DFT results

[DFT (PBEsol)] ScBi2FeO6 in R3, V_O (q = 0) center (site 1 of 2), 30-site supercell, all Δμ = 0 relative to the elemental phases (remark: not the ground state): defect formation energy = 3.98 eV
[DFT (PBE)] cubic CaF2, V_F (q = 0) center, 24-atom simulation cell, F-rich chemical potentials: defect formation energy = 6.57 eV
[optB88-vdW] KInSn in F-43m, K_In (q = 0) center, 24-site supercell, all Δμ = 0 relative to the elemental phases (remark: doubtful: it includes the strain energy of another functional's geometry): defect formation energy = 1.12 eV
[PBE+D3(BJ)] Mg2CdZnO4 in P4/mmm, F_i (q = 0) center, 32-site supercell, all Δμ = 0 relative to the elemental phases (remark: doubtful: it includes the strain energy of another functional's geometry): defect formation energy = -0.03 eV
[DFT (PBEsol)] ThAu in Cmcm, V_Th (q = 0) center, 24-atom supercell at +1.5% equibiaxial strain parallel to (001), Au-rich growth conditions: defect formation energy = 1.64 eV
[DFT (LDA)] ThCl4 in I41/amd, neutral Cl vacancy, 30-atom cell, Cl-rich (remark: doubtful: it includes the strain energy of another functional's geometry): defect formation energy = 3.92 eV
[DFT (PBE)] YGa2Al3N6 in Cm, V_Al (q = 0) center (site 3 of 3), 36-site supercell, all Δμ = 0 relative to the elemental phases: defect formation energy = 8.41 eV
[PBEsol+D3] GaAl3O6 in R3, O_i (q = 0) center, 40-site supercell, all Δμ = 0 relative to the elemental phases (remark: doubtful: it includes the strain energy of another functional's geometry): defect formation energy = 3.22 eV